compound; space group; system; functional; remark; result
a free-standing (100) film of 5 cation layers cut from cubic (Fm-3m) ZrO2; -; bare, held to its symmetry; r²SCAN+rVV10; not checked against measurements; energy of the parent bulk crystal relative to the bulk monoclinic (P21/c) phase 138.1 meV per cation
HBr adsorbed on bare hexagonal La2O3(0001); -; coverage 0.83 per nm², reacted: split into Br (on La) and H (on O), 1 Br-H bond opened; r²SCAN+rVV10; "not checked against measurements; other products may be lower"; E_ads for reactive adsorption from the gas phase (negative if exothermic) -2.11 eV
Sc(acac)3 adsorbed on Al/Sc-terminated Al3Sc(111); -; acac: acetylacetonate; r²SCAN+rVV10//rev-vdW-DF2; the same calculation in rev-vdW-DF2 missed its lab check; "adsorbate binding energy (negative = attractive) -3.10 eV; formation energy (reference phases: Sc(s), CH4(g), H2O(g), H2(g)) 8.75 eV"
a regular Si-Si bond near the interface of SiO2 on Si(001) (model 3); -; 1.6 Å into the Si from interface 1, total charge 0, reaction: Si-Si + H2 → Si-H + H-Si; r²SCAN; "one path at one site in one model; not checked against measurements"; "apparent reaction barrier measured from the isolated neutral site and gaseous H2 2.38 eV; ΔE_FS vs. neutral site + H2(g) 0.77 eV"
a-Al2O3 surface, no adsorbates; -; ligand transfer O* + NbF5 → O-NbF4* + F*, which hands F to a top Al atom (originally bonded to 3 O), surface area of 1.11 nm² per cell; ωB97M-V//r²SCAN+rVV10; "not checked against measurements; a higher saddle may lie on the way; one patch of a glass that a learned potential made"; "ΔE_TS (relative to the separated reactants) -2.59 eV; reverse barrier 0.05 eV"
gallium nitride; P6_3mc; brittle cleavage parallel to the (11-20) crystallographic plane, WZ phase; r²SCAN; "this method missed its lab check; leaves out plastic flow and lattice trapping"; "mode I critical stress intensity factor from the Griffith criterion, minimized over crack-front directions 1.08 MPa m^0.5; highest mode-I Griffith critical stress intensity K_G among all crack-front directions 1.10 MPa m^0.5"
the transition state for diffusion of N into the Si-terminated tetragonal MoSi2(112) surface; -; the most weakly bound atom of an adsorbed layer of 4.8 N atoms/nm² (4 per cell), with the others left on the surface, between its most stable site on the surface and that up to 2.15 Å deep; rev-vdW-DF2; -; "lower transverse-mode frequency of nitrogen in the rigid-lattice approximation 299 cm-1; N vibrational frequency (higher of two transverse modes, frozen lattice) 850 cm-1"
aqueous Si–N hydrolysis of the Si(NH2)3-NHSi(OH)3 cluster model of SiN_x with water as the attacking species; -; 3 additional explicit water molecules, pure water, associative mechanism; LC-ωPBE-D3(BJ)/SMD//B3LYP-D4; "this method missed its lab check; in ωB97M-V/SMD it lies below a neighboring minimum, so is no barrier from that side"; "TS3 free energy referenced to the free reactants (H transfer, 25 °C) 7.3 kJ/mol; ΔG‡ of TS4 (H transfer) measured from the separated reactants at 25 °C 3.9 kJ/mol"
short-circuited RuO2(100)/AlN(0001)/RuO2(100) capacitor with a wurtzite film and O-terminated electrodes; -; single polar domain, 8 cation layers thick, RuO2 (rutile structure) strained to the film's in-plane lattice; r²SCAN+rVV10; "this method missed its lab check; an electrode reconstructed; an interface reacted; includes any change in the interface's bonding"; "Φ_n(P away from electrode) − Φ_n(P toward electrode) 1.47 eV; electron barrier change ΔΦ_n upon switching, scaled to the thick-film limit (polarization away from the electrode minus toward it) 1.56 eV; effective charge-screening length l_eff 0.051 angstrom"
amorphous SiO2 on monolayer MoS2; -; "S atom (bonded to 1 O at 1.57 Å and 3 Mo at 2.36 to 2.38 Å; 1.6 Å from the defect's centre; 1.2 Å into the monolayer MoS2 from the interface) at an O dangling bond (backed by one Si) (charge +1; 0.3 Å into the amorphous SiO2 from the interface) in a stack"; r²SCAN ΔSCF on HSE06+D3(BJ) geometries; "atoms' shifts narrowly missed their lab check; one small model of the interface; atoms move off their sites"; S 2p core-level shift relative to the same atom in the defect-free structure 3.21 eV
SiH2Cl* dissociation to SiH2* + Cl* on the CoSi(100) surface exposing both Co and Si; -; -; rev-vdW-DF2; not checked against measurements; surface reaction energy ΔE, each adsorbate in its own cell 0.16 eV
amorphous In-Ga-Zn oxide (In:Ga:Zn = 3:1:2); -; "In atom (neighbours O at 2.11, 2.14, 2.15, 2.18 and 2.20 Å; nearest metal In at 3.13 Å; 2.02 Å from the defect) at an O vacancy (charge +1; the missing O was bonded to 3 In; nearest metals In at 2.0 Å, In at 2.0 Å, In at 2.2 Å, Ga at 3.5 Å and Zn at 3.7 Å)"; HSE06 on r²SCAN geometries; "not checked against measurements; a learned potential made the glass; this method's Ga and In couplings were 30 to 70% too small in two measured radicals; the isotropic part lacks core polarization; this form is never the stable one in HSE06"; "isotropic hyperfine constant A_iso of ¹¹⁵In 839 MHz; weakest principal hyperfine coupling to the indium-115 nucleus 801 MHz; ¹¹⁵In hyperfine interaction along the principal axis of second-strongest coupling 805 MHz; principal hyperfine parameter A_ii of ¹¹⁵In (largest in magnitude) 911 MHz"
Si(100)-(2×1), with one H on each dimer atom; -; (tert-butyl)phosphine adsorbed, 1.18 nm² cell; r²SCAN+rVV10; not checked against measurements; E_ads of the molecule (negative = bound) -0.33 eV
clean (110) face of GaAs; -; "reaction Zn(CH3)2(g) → ZnCH3* + CH3* (dissociative adsorption; ZnCH3 goes to the As atom and CH3 to the Ga atom) at two top atoms that surface each other across a trough (bare Ga and bare As), A = 1.35 nm² per surface cell"; r²SCAN+rVV10; this method missed its lab check on barriers; "surface reaction barrier from the adsorbed reactant, E_act 0.04 eV; energy of the transition state above the separated reactants -0.68 eV; reverse barrier 0.25 eV; overall activation energy, largest rise from any state to a later one 0.04 eV"
an isolated pair of neutral Al and La atoms; -; lowest electronic state found, classical scattering by the repulsive part of the potential, by centre-of-mass energy; scalar-relativistic PBE0; not checked against measurements; "cross section for momentum transfer at an energy of 100 eV 4.50 Å²; cross section for momentum transfer at an energy of 300 eV 2.49 Å²; cross section for momentum transfer at an energy of 1000 eV 1.23 Å²; cross section for momentum transfer at an energy of 3000 eV 0.582 Å²"
reaction AlH2(acac)* → AlH(acac)* + H* on Al/Rh-terminated RhAl(110); -; acac: acetylacetonate; rev-vdW-DF2; -; "d_TS(Al-H), breaking bond 2.50 angstrom; imaginary frequency of the transition state (magnitude, rigid slab) 318 cm-1; q_Bader(ads) at the TS 0.70 e; zero-point energy contribution to the forward activation barrier -0.05 eV"
tungsten; Im-3m; -; RPBE on rescaled r²SCAN geometries; not checked against measurements; ballistic conductance per cross-sectional area of the bulk crystal for [10-1] transport at 300 K 0.819 ×10¹⁵ S/m²
low-density a-InGaZnO4 model with ρ = 5.53 g·cm⁻³; -; "In atom (with a share of the trapped electrons; neighbours O at 2.14, 2.23 and 2.25 Å; nearest metal Zn at 2.67 Å; 2.87 Å from the defect) at an O vacancy holding one H (charge -1; as H on metal; the missing O was bonded to 1 In, 1 Ga and 1 Zn; nearest metals Zn at 1.8 Å, In at 2.4 Å, Ga at 2.8 Å, In at 2.9 Å and Zn at 3.0 Å)"; r²SCAN; "a learned potential made the glass; metals trap two of the electrons, and in HSE06 such forms are almost never as stable as charge +1; includes a lasting rearrangement of the glass"; additional s electron count in the atom's sphere compared with its defect-free value 0.18
silicon vacancy on the silicon-terminated (111) face of C54-type TiSi2; -; ideal cut, with a the shortest axis and c the longest; RPBE + transition-state theory with r²SCAN vibrations; "the same calculation in r2SCAN missed its lab check on pure metals' adatoms; another, rearranged cut of this plane is lower; the path runs obliquely to this direction"; "log10 of the defect diffusivity along [-110] in cm²/s at 300 °C -13.0; lg(δD) for surface mass transport parallel to [-110], δD in cm³/s, T = 100 °C, stoichiometric crystal -33.8; lg(δD) for surface mass transport parallel to [-110], δD in cm³/s, T = 300 °C, stoichiometric crystal -26.0; lg(δD) for surface mass transport parallel to [-110], δD in cm³/s, T = 400 °C, stoichiometric crystal -23.8"
Si-doped Σ13 (320)[001] symmetric tilt grain boundary in fcc Cu; -; one impurity atom per 0.69 nm²; RPBE; the same calculation in r2SCAN missed its lab check; solute binding energy at the most stable site relative to a substitutional site in bulk Cu, negative if bound -0.31 eV
B/P co-doped amorphous silica (3 B and 2 P per 14 Si, Si28B6P4O75 supercell); -; reaction B-O + H2 → B-H + H-O of one molecule with one B-O bond, at one 1.37 Å bond picked for a low transition state, with the attacked B bonded to 3 O, and the leaving O to 1 B and 1 Si at an angle of 129° to the bond, in the product; r²SCAN+rVV10; the glass is a bond-switching model; "atoms-in-molecules (AIM) charge on the B undergoing attack 2.27 e; Bader effective charge of the departing O atom -1.48 e; q_Bader(attacking H of the molecule) -0.65 e; net Bader charge on the transferring H 0.69 e"
NH2/NH-terminated amorphous Si3N4 (4.3 NH2/nm², 4.3 NH/nm²); -; "H2 adsorbed on a full inhibitor layer of butanoic acid (bound by nPrCOOH + NH2* → C4H7O2* + NH3; 4.3 per nm²), A = 1.16 nm² per cell"; r²SCAN+rVV10; "one patch of a glass that a learned potential made; the slab has a lower form"; "change in surface dipole moment per simulation cell upon adsorption (positive when its positive end faces outward) 0.05 e Å; zero-point energy correction to the adsorption energy 0.05 eV; harmonic entropy change of adsorption, ΔS_ads(250 °C, 1 bar) -71 J/(mol K)"
reaction AlH(Cp)* → Al(Cp)* + H* on Al/Co-terminated CoAl(110); -; -; harmonic transition-state theory on optB88-vdW//rev-vdW-DF2; the same calculation in rev-vdW-DF2 missed its lab check on barriers; "log10 of the rate constant of the forward reaction in s⁻¹ at 200 °C 12.8; log10 of the rate constant of the forward reaction in s⁻¹ at 300 °C 12.8; log10 of the rate constant of the forward reaction in s⁻¹ at 400 °C 12.9; log10 of the backward rate constant in site⁻¹ s⁻¹ at 300 °C and unit coverages 6.5"
Al(C2H5)Br2 adsorbed on the (110) facet of Al3Ta with Al as the terminating layer; -; -; detailed balance with unit sticking on RPBE//rev-vdW-DF2; the same calculation in rev-vdW-DF2 missed its lab check on binding energies; "log10 of the rate constant for desorption in s⁻¹ at 200 °C 6.0; log10 of the rate constant for desorption in s⁻¹ at 300 °C 8.0; log10 of the rate constant for desorption in s⁻¹ at 400 °C 9.4"